InCl₃ + (CH₃)₂NNH₂ → In(CH₃N(CH₃)NH)Cl₂ + HCl (protonolysis, gas phase) | PW6B95-D3(BJ)//ωB97X-D3(BJ) | H(products) − H(reactants) at 298 K: 78.7 kJ mol⁻¹
an extra Cl atom in amorphous TiN, in one cell, at the most stable site, with nearby atoms Ti 2.34, Ti 2.59, Ti 2.66, Ti 2.74, Ti 2.75 Å away | r²SCAN (remark: a most stable site has a host atom moved to another place, and a lower one may have been missed; a learned potential made the glass) | Cl vibrational frequency (frozen host, lowest of three modes): 157 cm^-1 | frozen-host Cl vibrational frequency ν$_2$ (second of three in ascending order): 249 cm^-1 | ω$_{max}$ of the three Cl vibrational modes in the frozen-host approximation: 335 cm^-1
oxidation of the Si–H bond in the silicon cluster model Si(SiH$_3$)$_2$(OH)–H by aqueous H$_2$SO$_5$, 3 more explicit waters, c(etchant) = 1 mol/L, etchant preassembled, oxidation in multiple steps | r²SCAN-D4/SMD//B3LYP-D4 (remark: this method missed its lab check) | ΔG‡ at 25 °C (maximum rise in G from the reactants or any prior minimum): 76.1 kJ mol⁻¹ | log10(k$_{Eyring}$/s⁻¹) per bond at 25 °C with 1 mol/L pre-associated etchant: -0.5
platinum dialuminide [Fm$\bar{3}$m], platinum atoms randomly occupying aluminum lattice sites, concentration 9% on the aluminum sublattice, 5.8 per 100 sites overall | GGA-PBEsol | typical spacing from one platinum atom to the closest other platinum atom: 2.69 Å | typical separation of Pt from its nearest Al neighbour: 2.53 Å | typical spacing from one aluminum atom to the closest other aluminum atom: 2.91 Å
reaction Cu(hfac)2* + H* → Cu(hfac)* + Hhfac* on Cu(111), Hhfac: hexafluoroacetylacetone (enol), hfac: hexafluoroacetylacetonate | harmonic transition-state theory on RPBE//rev-vdW-DF2 (remark: a lower path, on which other bonds change too, may exist; a lower minimum lies just before the saddle; only an estimate, as no saddle converged) | 200 °C forward rate constant per site at unit coverages, log10(k/s⁻¹): -3.9 | 300 °C forward rate constant per site at unit coverages, log10(k/s⁻¹): -0.9 | 400 °C forward rate constant per site at unit coverages, log10(k/s⁻¹): 1.2
the gas-phase ligand exchange Ti(CH3)Cl3 + Al(N(CH3)2)3 → Ti(N(CH3)2)Cl3 + Al(N(CH3)2)2(CH3) | transition-state theory with Eckart tunneling on ωB97M-V//ωB97X-D3(BJ) (remark: not checked against measurements; overstated, as the saddle lies below the reactants; the pair may be trapped as a complex) | base-10 logarithm of the high-pressure-limit probability of reaction per collision at 100 °C: -6.9 | base-10 logarithm of the high-pressure-limit probability of reaction per collision at 200 °C: -7.1 | base-10 logarithm of the high-pressure-limit probability of reaction per collision at 300 °C: -7.2 | base-10 logarithm of the high-pressure-limit probability of reaction per collision at 400 °C: -7.2
clean Mo(110), band of the symmetric Mo-F stretch of F bonded to three Mo (one mode per cell) at the reacting site before the step F* + BF2* → BF3 (earlier: BF3 dissociates at its bond to F), cell area 1.1 nm² | GGA-PBEsol | d$_{avg}$ of the bonds involved in the stretching mode: 2.166 Å
zinc-blende-type ZnO alloyed with Ga, with cation-site fractions of 8.33% Ga and 4.17% compensating vacancies, fully relaxed, single Zn$_{42}$Ga$_4$O$_{48}$ SQS | HSE06 on r²SCAN+rVV10 geometries (remark: not checked against measurements) | energy relative to the wurtzite phase: 27.1 meV per formula unit
wurtzite zinc oxide [P6$_3$mc], Ag dopant on a Zn site adjacent to a Zn vacancy, charge +1, spin 1, about C1 symmetry, nucleus: O with 3 Zn at 1.92 to 1.93 Å, 3.45 Å from the atom with the most spin | r²SCAN on HSE06 geometries (remark: the ground state is unsure) | quadrupolar coupling constant χ of oxygen-17: 1.39 MHz | net unpaired spin inside the atomic Voronoi polyhedron: 0.113 electrons
InMe3 adsorbed on bare amorphous HfO2, adsorbed as the whole molecule, 0.84 per square nanometre | r²SCAN+rVV10 (remark: one small patch, and a learned potential made the glass; at best metastable, as a reacted form is lower in r2SCAN+rVV10) | shortest C(adsorbate)-Hf(surface) bond length: 2.44 Å | shortest H(adsorbate)-Hf(surface) bond length: 2.25 Å | shortest In(adsorbate)-O(surface) bond length: 2.16 Å | largest In-C bond length change upon adsorption: 0.187 Å | largest C-H bond length change upon adsorption: 0.014 Å
monoclinic P21/c phase of HfO$_2$ with 3.12% of the O atoms removed for charge compensation and 12.5% of the cations replaced by Y, layer by layer, in adjacent cation planes normal to the b axis of the ferroelectric phase, unstrained Hf$_{28}$Y$_4$O$_{62}$ supercell | r²SCAN | average clamped static dielectric constant: 17.5 | smallest principal static relative permittivity, strain-clamped: 15.1 | intermediate principal clamped static permittivity ε^S: 18.4 | largest principal low-frequency dielectric constant, clamped (fixed strain): 18.9
HfZrO4 [Pc], Si on Hf's site next to a vacancy of O, polar orthorhombic phase, Hf and Zr in alternate (001) planes, charge -1, at a 3-fold site of O, C1 symmetry, atom: the defect's Si, with 2 O as neighbours | r²SCAN | on-site force constant along the stiffest axis (all other atoms fixed): 20.7 eV/Å² | self-force constant along the middle principal axis with the rest of the lattice frozen: 18.6 eV/Å² | self-force constant along the softest principal axis with the rest of the lattice frozen: 4.17 eV/Å²